{"compound": "AsInO3", "space_group": "R3m", "method": "DFT-r2SCAN", "calculated E_g (direct) [eV]": 3.88}
{"compound": "tribarium silicate", "space_group": "I4/mcm", "method": "DFT-HSE06", "calculated E_g (direct) [eV]": 5.04, "calculated SOC-corrected band gap [eV]": 4.98}
{"compound": "scheelite-type sodium pertechnetate", "method": "DFT-r2SCAN", "calculated E_g (direct) [eV]": 3.16}
{"compound": "O12Sc6W", "space_group": "R-3", "method": "DFT-HSE06", "calculated E_g (direct) [eV]": 4.83, "calculated SOC-corrected band gap [eV]": 4.61}
{"compound": "ZnBeGe2N4", "space_group": "I-4", "method": "DFT-HSE06", "calculated E_g (direct) [eV]": 3.86, "calculated SOC-corrected band gap [eV]": 3.86}
{"compound": "gamma-Zn3(PO4)2", "space_group": "P21/c", "method": "r2SCAN+rVV10", "calculated E_g (direct) [eV]": 4.37}
{"compound": "AgCdGaTe3", "space_group": "Cm", "method": "DFT-HSE06", "calculated E_g (direct) [eV]": 0.70, "calculated SOC-corrected band gap [eV]": 0.56, "ρ_calc [g/cm3]": 5.74, "formation energy ΔE_cp relative to the most competing phases [meV per atom]": 22}
{"compound": "pyrochlore lutetium titanate", "method": "DFT-HSE06", "calculated E_g (direct) [eV]": 4.36}
{"compound": "AsBO7Zn3", "space_group": "Pna2_1", "method": "DFT-r2SCAN", "calculated E_g (direct) [eV]": 3.32}
{"compound": "Ruddlesden–Popper O7Sn2Sr3", "space_group": "Cmc2_1", "method": "DFT-r2SCAN", "calculated E_g (direct) [eV]": 3.31}
{"compound": "Cd2GeP4Si", "space_group": "I-4", "method": "DFT-HSE06", "calculated E_g (direct) [eV]": 2.08, "calculated SOC-corrected band gap [eV]": 2.08}
{"compound": "As2STe2", "space_group": "P2_1/c", "method": "DFT-HSE06", "calculated E_g (direct) [eV]": 1.29, "calculated SOC-corrected band gap [eV]": 1.09}
{"compound": "AlBBaO4", "space_group": "P2_1/c", "method": "DFT-HSE06", "calculated E_g (direct) [eV]": 5.72, "calculated SOC-corrected band gap [eV]": 5.68}
{"compound": "Bi2O5Ti", "space_group": "Cmc2_1", "method": "DFT-HSE06", "calculated E_g (direct) [eV]": 3.89}
{"compound": "CuMnO4V", "space_group": "Cmcm", "method": "r2SCAN+U+rVV10", "calculated E_g (direct) [eV]": 1.36}
{"compound": "Hf3O8Si", "space_group": "I-42m", "method": "DFT-HSE06", "calculated E_g (direct) [eV]": 6.56, "ρ_calc [g/cm3]": 9.07, "formation energy ΔE_cp relative to the most competing phases [meV per atom]": 65}